Simulation summary

* CoO2, sheet: WC net magnetization 0.33 μ_B/atom